[ωB97X-D3(BJ)] gaseous Zr(NMe2)2⁺, doublet, cation of: bis(dimethylamido)zirconium: zero-point energy = 4.470 eV
[ωB97X-D3(BJ)] gaseous MnF2⁻, quintet, anion of: manganese difluoride: zero-point energy = 0.083 eV
[ωB97X-D3(BJ)] gaseous dioxane⁺, doublet, cation of: 1,4-dioxane: zero-point energy = 3.332 eV
[ωB97X-D3(BJ)] gaseous ZnCl2(PMe3)⁻, doublet, anion of: dichloro(trimethylphosphine)zinc: zero-point energy = 3.169 eV
[ωB97X-D3(BJ)] gaseous BiF2, name: bismuth difluoride: zero-point energy = 0.083 eV
[ωB97X-D3(BJ)] gaseous GeCl2(NHMe2)⁻, doublet, in loosely held pieces, anion of: dichloro(dimethylamine)germanium: zero-point energy = 2.645 eV
[ωB97X-D3(BJ)] gaseous Te(OH)2, name: dihydroxotellurium: zero-point energy = 0.754 eV, lowest harmonic wavenumber = 222 cm-1, highest harmonic wavenumber = 3867 cm-1
[ωB97X-D3(BJ)] gaseous Cu(allyl)2, name: bis(allyl)copper: zero-point energy = 3.758 eV
[ωB97X-D3(BJ)] gaseous WFCl3⁺, doublet, cation of: trichlorofluorotungsten: zero-point energy = 0.178 eV, lowest harmonic wavenumber = 86 cm-1, highest harmonic wavenumber = 772 cm-1
[ωB97X-D3(BJ)] gaseous Zr(NMe2)⁺, triplet, rearranged, cation of: (dimethylamido)zirconium: zero-point energy = 2.228 eV
[ωB97X-D3(BJ)] gaseous TiF4(PMe3)⁻, doublet, anion of: tetrafluoro(trimethylphosphine)titanium: zero-point energy = 3.318 eV
[ωB97X-D3(BJ)] gaseous ZnH(NH2), name: amidohydridozinc: zero-point energy = 0.834 eV, lowest harmonic wavenumber = 268 cm-1, highest harmonic wavenumber = 3688 cm-1
[ωB97X-D3(BJ)] gaseous Hf(NMe2)3(OMe)⁺, doublet, cation of: tris(dimethylamido)(methoxo)hafnium: zero-point energy = 7.808 eV
[ωB97X-D3(BJ)] gaseous SbBr2(NH2), name: amidodibromoantimony: zero-point energy = 0.742 eV, lowest harmonic wavenumber = 81 cm-1, highest harmonic wavenumber = 3652 cm-1
[ωB97X-D3(BJ)] gaseous InMe(iPr)⁻, singlet, anion of: isopropyl(methyl)indium: zero-point energy = 3.403 eV
[ωB97X-D3(BJ)] gaseous CF3CHF, name: 1,2,2,2-tetrafluoroethyl radical: zero-point energy = 0.855 eV, lowest harmonic wavenumber = 84 cm-1, highest harmonic wavenumber = 3246 cm-1